Calculated properties

Calculations on CaSc4Ga5 in #123 with r²SCAN+D3(BJ)-ATM+SOC yield an atomic volume of 19.3 Å³ per atom.

Calculations on a (010)-oriented In4Bi surface in #12 (film thickness 9.4 Å) with r2SCAN yield a mean density of states in a window of roughly ±0.2 eV centred on E_F of 0.488 states/eV per atom.